Formula & Symmetry & Case & Functional & Remark & Result \\
\hline
Al$_2$Pt & Fm$\bar{3}$m, #225 & interstitial C (C$_\text{i}$) diffusion & PBEsol on rescaled r2SCAN geometries & not checked against measurements; a lower, broken-up form of the interstitial isn't counted & classical energy barrier to three-dimensional migration (no ZPE) 0.84 eV; 3D diffusion barrier with r2SCAN zero-point correction 0.80 eV \\
V2AlC & P63/mmc & H migration by the interstitial mechanism & PBEsol on rescaled r2SCAN geometries & not checked against measurements & classical energy barrier to three-dimensional migration (no ZPE) 2.16 eV; 3D diffusion barrier with r2SCAN zero-point correction 2.25 eV \\
TiAl3 & I4/mmm & Cl migration by the interstitial mechanism & DFT-r2SCAN & not checked against measurements & classical energy barrier to three-dimensional migration (no ZPE) 0.56 eV; activation barrier for 3D migration including zero-point vibrational energy 0.54 eV \\
TaC & Fm$\bar{3}$m, #225 & interstitial O (O$_\text{i}$) diffusion & PBEsol on rescaled r2SCAN geometries & not checked against measurements & classical energy barrier to three-dimensional migration (no ZPE) 0.87 eV; 3D diffusion barrier with r2SCAN zero-point correction 0.83 eV \\
Ni & Fm$\bar{3}$m, #225 & interstitial N (N$_\text{i}$) diffusion, ferromagnetically ordered & r2SCAN on rescaled RPBE geometries & the same calculation in RPBE missed its lab check on diffusivities; this functional tends to overestimate metals' moments & classical energy barrier to three-dimensional migration (no ZPE) 1.32 eV; energy barrier to diffusion in 3D with zero-point vibrational energy from RPBE 1.30 eV \\
AlTiN$_2$ & I4$_1$/amd, #141 & interstitial F (F$_\text{i}$) diffusion, at the energy minimum F displaces one N atom and sits on its lattice site & PBEsol on rescaled r2SCAN geometries & not checked against measurements; reaching this path from the most stable site may cost more & classical energy barrier to three-dimensional migration (no ZPE) 1.30 eV; 3D diffusion barrier with r2SCAN zero-point correction 1.32 eV \\
Ag & Fm-3m & F migration by the interstitial mechanism & DFT-r2SCAN & not checked against measurements & classical energy barrier to three-dimensional migration (no ZPE) 0.31 eV; activation barrier for 3D migration including zero-point vibrational energy 0.31 eV \\
Pd2Si & P-62m & N migration by the interstitial mechanism & RPBE on rescaled r2SCAN geometries & not checked against measurements & classical energy barrier to three-dimensional migration (no ZPE) 1.62 eV; 3D diffusion barrier with r2SCAN zero-point correction 1.63 eV \\
NiSi & Pnma, #62 & interstitial He (He$_\text{i}$) diffusion, the diffusing helium pushes a host silicon atom off its site and takes its place along the way & RPBE on rescaled r2SCAN geometries & not checked against measurements & classical energy barrier to three-dimensional migration (no ZPE) 1.02 eV; 3D diffusion barrier with r2SCAN zero-point correction 0.97 eV \\
CoSi & P2$_1$3, #198 & interstitial C (C$_\text{i}$) diffusion & PBEsol on rescaled r2SCAN geometries & not checked against measurements & classical energy barrier to three-dimensional migration (no ZPE) 0.62 eV; 3D diffusion barrier with r2SCAN zero-point correction 0.60 eV \\
Mo & Im$\bar{3}$m, #229 & interstitial Ar (Ar$_\text{i}$) diffusion & PBEsol on rescaled r2SCAN geometries & not checked against measurements & classical energy barrier to three-dimensional migration (no ZPE) 0.16 eV; 3D diffusion barrier with r2SCAN zero-point correction 0.14 eV \\
TiAl & P4/mmm & F migration by the interstitial mechanism & DFT-r2SCAN & not checked against measurements; run without spin, though r2SCAN would give the crystal moments & classical energy barrier to three-dimensional migration (no ZPE) 0.70 eV; activation barrier for 3D migration including zero-point vibrational energy 0.68 eV \\
TiSi & Pnma, #62 & interstitial C (C$_\text{i}$) diffusion & DFT-r2SCAN & not checked against measurements; reaching this path from the most stable site may cost more & classical energy barrier to three-dimensional migration (no ZPE) 1.78 eV; activation barrier for 3D migration including zero-point vibrational energy 1.76 eV \\
RhSi & Pnma & H migration by the interstitial mechanism & r2SCAN+rVV10 on rescaled r2SCAN geometries & not checked against measurements & classical energy barrier to three-dimensional migration (no ZPE) 0.47 eV; 3D diffusion barrier with r2SCAN zero-point correction 0.50 eV \\
Al & Fm$\bar{3}$m, #225 & interstitial H (H$_\text{i}$) diffusion & r2SCAN+rVV10 on rescaled r2SCAN geometries & the same calculation in r2SCAN missed its lab check on activation energies & classical energy barrier to three-dimensional migration (no ZPE) 0.22 eV; 3D diffusion barrier with r2SCAN zero-point correction 0.19 eV \\
HfN & Fm-3m & O migration by the interstitial mechanism & r2SCAN+rVV10 on rescaled r2SCAN geometries & not checked against measurements & classical energy barrier to three-dimensional migration (no ZPE) 2.49 eV; 3D diffusion barrier with r2SCAN zero-point correction 2.44 eV \\
AlMo$_3$ & Pm$\bar{3}$n, #223 & interstitial O (O$_\text{i}$) diffusion & PBEsol on rescaled r2SCAN geometries & not checked against measurements & classical energy barrier to three-dimensional migration (no ZPE) 0.36 eV; 3D diffusion barrier with r2SCAN zero-point correction 0.33 eV \\
Hf & P6$_3$/mmc, #194 & interstitial H (H$_\text{i}$) diffusion & DFT-r2SCAN & this method missed its lab check on activation energies & classical energy barrier to three-dimensional migration (no ZPE) 0.50 eV; activation barrier for 3D migration including zero-point vibrational energy 0.46 eV \\
AlCo & Pm$\bar{3}$m, #221 & interstitial S (S$_\text{i}$) diffusion & PBEsol on rescaled r2SCAN geometries & not checked against measurements; run without spin, though r2SCAN would give the crystal moments; the small cell strains the interstitial, raising its energy; the small cell strains the saddle, raising its energy & classical energy barrier to three-dimensional migration (no ZPE) 0.60 eV; 3D diffusion barrier with r2SCAN zero-point correction 0.58 eV \\
RuO2 & P42/mnm & H migration by the interstitial mechanism & r2SCAN+rVV10 on rescaled r2SCAN geometries & not checked against measurements; run without spin, though r2SCAN would give the crystal moments & classical energy barrier to three-dimensional migration (no ZPE) 1.30 eV; 3D diffusion barrier with r2SCAN zero-point correction 1.24 eV \\
W & Im$\bar{3}$m, #229 & interstitial O (O$_\text{i}$) diffusion & RPBE on rescaled r2SCAN geometries & the same calculation in r2SCAN missed its lab check on diffusivities & classical energy barrier to three-dimensional migration (no ZPE) 0.17 eV; 3D diffusion barrier with r2SCAN zero-point correction 0.14 eV \\
Rh & Fm$\bar{3}$m, #225 & interstitial F (F$_\text{i}$) diffusion & r2SCAN+rVV10 on rescaled r2SCAN geometries & not checked against measurements & classical energy barrier to three-dimensional migration (no ZPE) 1.04 eV; 3D diffusion barrier with r2SCAN zero-point correction 0.99 eV \\
AlSc & Pm$\bar{3}$m, #221 & interstitial F (F$_\text{i}$) diffusion & r2SCAN+rVV10 on rescaled r2SCAN geometries & not checked against measurements & classical energy barrier to three-dimensional migration (no ZPE) 1.09 eV; 3D diffusion barrier with r2SCAN zero-point correction 1.10 eV \\
TiN & Fm$\bar{3}$m, #225 & interstitial S (S$_\text{i}$) diffusion, at the energy minimum S displaces one N atom and sits on its lattice site & RPBE on rescaled r2SCAN geometries & not checked against measurements; the small cell strains the interstitial, raising its energy; the small cell strains the saddle, raising its energy & classical energy barrier to three-dimensional migration (no ZPE) 2.69 eV; 3D diffusion barrier with r2SCAN zero-point correction 2.67 eV \\
Ti & P6$_3$/mmc, #194 & interstitial C (C$_\text{i}$) diffusion & RPBE on rescaled r2SCAN geometries & the same calculation in r2SCAN missed its lab check on diffusivities & classical energy barrier to three-dimensional migration (no ZPE) 2.02 eV; 3D diffusion barrier with r2SCAN zero-point correction 1.99 eV \\
Co & Fm-3m & N migration by the interstitial mechanism, ferromagnetic & PBEsol on rescaled RPBE geometries & the same calculation in RPBE missed its lab check on diffusivities & classical energy barrier to three-dimensional migration (no ZPE) 1.69 eV; energy barrier to diffusion in 3D with zero-point vibrational energy from RPBE 1.68 eV \\
Cu & Fm$\bar{3}$m, #225 & interstitial C (C$_\text{i}$) diffusion & r2SCAN+rVV10 on rescaled r2SCAN geometries & the same calculation in r2SCAN missed its lab check on diffusivities & classical energy barrier to three-dimensional migration (no ZPE) 1.19 eV; 3D diffusion barrier with r2SCAN zero-point correction 1.16 eV \\
Al$_2$Cu & I4/mcm, #140 & interstitial S (S$_\text{i}$) diffusion & RPBE on rescaled r2SCAN geometries & not checked against measurements & classical energy barrier to three-dimensional migration (no ZPE) 1.68 eV; 3D diffusion barrier with r2SCAN zero-point correction 1.66 eV \\
AlTi$_2$C & P6$_3$/mmc, #194 & interstitial O (O$_\text{i}$) diffusion & r2SCAN+rVV10 on rescaled r2SCAN geometries & not checked against measurements; reaching this path from the most stable site may cost more & classical energy barrier to three-dimensional migration (no ZPE) 4.58 eV; 3D diffusion barrier with r2SCAN zero-point correction 4.59 eV \\
AlIr & Pm$\bar{3}$m, #221 & interstitial H (H$_\text{i}$) diffusion & RPBE on rescaled r2SCAN geometries & not checked against measurements; the real crystal is probably full of vacancies, unlike this ideal one & classical energy barrier to three-dimensional migration (no ZPE) 0.60 eV; 3D diffusion barrier with r2SCAN zero-point correction 0.61 eV \\
ScAl$_3$ & Pm$\bar{3}$m, #221 & interstitial C (C$_\text{i}$) diffusion & PBEsol on rescaled r2SCAN geometries & not checked against measurements & classical energy barrier to three-dimensional migration (no ZPE) 1.90 eV; 3D diffusion barrier with r2SCAN zero-point correction 1.87 eV \\
Al$_2$Au & Fm$\bar{3}$m, #225 & interstitial C (C$_\text{i}$) diffusion & PBEsol on rescaled r2SCAN geometries & not checked against measurements & classical energy barrier to three-dimensional migration (no ZPE) 0.72 eV; 3D diffusion barrier with r2SCAN zero-point correction 0.67 eV \\